Task: estimate the r²SCAN result for rhombohedral Cs2O12ScTe3 (R-3m).
Answer: Sc-3d N(EF) per eV per Sc atom 0.054, Te-5s N(EF) per eV per Te atom 0.001, Te-5p N(EF) per eV per Te atom 0.008 and O-2p N(EF) per eV per O atom 0.46

Task: estimate the r²SCAN result for tetragonal Pt4Rh4W (I4/mmm).
Answer: W-5d N(EF) per eV per W atom 0.26, Rh-4d N(EF) per eV per Rh atom 1.19 and Pt-5d N(EF) per eV per Pt atom 0.68

Task: estimate the r²SCAN result for rhombohedral Co3Ni2 (R-3m).
Answer: Co-3d N(EF) per eV per Co atom 0.69 and Ni-3d N(EF) per eV per Ni atom 0.72

Task: estimate the r²SCAN result for tetragonal Ce2H2Pb (I4/mmm).
Answer: Ce-5d N(EF) per eV per Ce atom 0.19, Ce-4f N(EF) per eV per Ce atom 0.28, Pb-6s N(EF) per eV per Pb atom 0.007, Pb-6p N(EF) per eV per Pb atom 0.19 and H-1s N(EF) per eV per H atom 0.005

Q: What does r²SCAN give for Zr2Fe (C2/m)?
A: The Zr-4d N(EF) per eV per Zr atom is 0.71 and the Fe-3d N(EF) per eV per Fe atom is 0.57.

Task: estimate the r²SCAN result for hexagonal Al5Ba3SnSr2 (P-6m2).
Answer: Ba-5d N(EF) per eV per Ba atom 0.20, Sr-4d N(EF) per eV per Sr atom 0.36, Al-3p N(EF) per eV per Al atom 0.31, Sn-5s N(EF) per eV per Sn atom 0.004 and Sn-5p N(EF) per eV per Sn atom 0.27

Q: What does r²SCAN give for orthorhombic La2Ni5Si4 (Fmmm)?
A: The La-5d N(EF) per eV per La atom is 0.91, the La-4f N(EF) per eV per La atom is 0.072, the Ni-3d N(EF) per eV per Ni atom is 0.61 and the Si-3p N(EF) per eV per Si atom is 0.46.

Task: estimate the r²SCAN result for tetragonal Cu2PS4 (I-42m).
Answer: Cu-3d N(EF) per eV per Cu atom 0.94, P-3p N(EF) per eV per P atom 0.032 and S-3p N(EF) per eV per S atom 0.68

Q: What does r²SCAN give for tetragonal CuMn2Pt9 (P4/mmm)?
A: The Mn-3d N(EF) per eV per Mn atom is 0.25, the Pt-5d N(EF) per eV per Pt atom is 0.83 and the Cu-3d N(EF) per eV per Cu atom is 0.35.

Q: What does r²SCAN give for monoclinic Bi2GaO5 (C2/c)?
A: The Bi-6s N(EF) per eV per Bi atom is 0.079, the Bi-6p N(EF) per eV per Bi atom is 0.012, the Ga-4s N(EF) per eV per Ga atom is 0.004, the Ga-4p N(EF) per eV per Ga atom is 0.011 and the O-2p N(EF) per eV per O atom is 0.088.

Q: What does r²SCAN give for orthorhombic HfIn2 (Cmmm)?
A: The Hf-5d N(EF) per eV per Hf atom is 0.59, the In-5s N(EF) per eV per In atom is 0.038 and the In-5p N(EF) per eV per In atom is 0.13.

Q: What does r²SCAN give for monoclinic AuNSc3 (C2/c)?
A: The Sc-3d N(EF) per eV per Sc atom is 0.96, the Au-5d N(EF) per eV per Au atom is 0.074 and the N-2p N(EF) per eV per N atom is 0.041.

Task: estimate the r²SCAN result for rhombohedral F12K6Zn (R-3).
Answer: Zn-3d N(EF) per eV per Zn atom 2.65 and F-2p N(EF) per eV per F atom 0.66

Q: What does r²SCAN give for monoclinic Au6HfMg (C2/m)?
A: The Hf-5d N(EF) per eV per Hf atom is 0.83 and the Au-5d N(EF) per eV per Au atom is 0.075.

Q: What does r2SCAN+rVV10 give for AgAuSe4 (P21/m)?
A: The Ag-4d N(EF) per eV per Ag atom is 0.005, the Au-5d N(EF) per eV per Au atom is 0.005 and the Se-4p N(EF) per eV per Se atom is 0.011.

Q: What does r²SCAN give for hexagonal AuGeSc (P63mc)?
A: The Sc-3d N(EF) per eV per Sc atom is 0.33, the Au-5d N(EF) per eV per Au atom is 0.027, the Ge-4s N(EF) per eV per Ge atom is 0.003 and the Ge-4p N(EF) per eV per Ge atom is 0.036.

Task: estimate the r²SCAN result for triclinic B2Co2Y (P-1).
Answer: Y-4d N(EF) per eV per Y atom 0.42, Co-3d N(EF) per eV per Co atom 0.57 and B-2p N(EF) per eV per B atom 0.15

Task: estimate the r2SCAN+rVV10 result for Sr2LaYSe4 (P2/m).
Answer: Sr-4d N(EF) per eV per Sr atom 0.34, La-5d N(EF) per eV per La atom 0.98, La-4f N(EF) per eV per La atom 0.17, Y-4d N(EF) per eV per Y atom 1.01 and Se-4p N(EF) per eV per Se atom 0.061

Q: What does r²SCAN give for monoclinic InNiS3Ti (P21/m)?
A: The Ni-3d N(EF) per eV per Ni atom is 1.19, the In-5s N(EF) per eV per In atom is 0.17, the In-5p N(EF) per eV per In atom is 0.044, the Ti-3d N(EF) per eV per Ti atom is 0.42 and the S-3p N(EF) per eV per S atom is 0.28.

Task: estimate the r²SCAN result for tetragonal Ni4TaTi (P4/mmm).
Answer: Ti-3d N(EF) per eV per Ti atom 0.38, Ta-5d N(EF) per eV per Ta atom 0.35 and Ni-3d N(EF) per eV per Ni atom 0.28

Q: What does r²SCAN give for monoclinic Co4FeGe (C2/m)?
A: The Fe-3d N(EF) per eV per Fe atom is 0.23, the Co-3d N(EF) per eV per Co atom is 0.88, the Ge-4s N(EF) per eV per Ge atom is 0.048 and the Ge-4p N(EF) per eV per Ge atom is 0.21.

Q: What does r²SCAN give for GdOs2CP (Cmcm)?
A: The Gd-5d N(EF) per eV per Gd atom is 0.22, the Gd-4f N(EF) per eV per Gd atom is 0.046, the Os-5d N(EF) per eV per Os atom is 0.51, the C-2p N(EF) per eV per C atom is 0.099 and the P-3p N(EF) per eV per P atom is 0.082.

Task: estimate the r²SCAN result for tetragonal IrSn4Sr2Zn3 (P-4m2).
Answer: Sr-4d N(EF) per eV per Sr atom 0.40, Ir-5d N(EF) per eV per Ir atom 0.96, Zn-3d N(EF) per eV per Zn atom 0.011, Sn-5s N(EF) per eV per Sn atom 0.064 and Sn-5p N(EF) per eV per Sn atom 0.40

Task: estimate the r²SCAN result for monoclinic Au2HfPd2 (C2/m).
Answer: Hf-5d N(EF) per eV per Hf atom 0.81, Pd-4d N(EF) per eV per Pd atom 0.18 and Au-5d N(EF) per eV per Au atom 0.071